According to PET-OMat-S (machine-learned potential), tetragonal Fe₅Ta₄Ti [No. 123] (under biaxial strain of +1.2% in the (001) plane) has an elastic strain energy of 3.255 meV atom⁻¹ and a half-trace of the in-plane stress tensor (compression negative) of 3.065 GPa.
According to SevenNet-0 (machine-learned potential), cubic VKCl₆ [No. 216] (under uniaxial strain of -2% in the [111] direction) has an elastic strain energy of 0.339 meV atom⁻¹ and an applied uniaxial stress (σ > 0 for tension) of -0.173 GPa.
According to r²SCAN, rock-salt baria ([001]–[110] shear strain: +1.5%) has an elastic strain energy of 0.523 meV atom⁻¹ and a shear component of the stress tensor of 0.518 GPa.
According to SevenNet-l3i5 (machine-learned potential), Pt2Si3 [P63/mmc] (+1% biaxial strain in the (10-10) plane) has an elastic strain energy of 0.620 meV atom⁻¹ and a half-trace of the in-plane stress tensor (compression negative) of 0.684 GPa.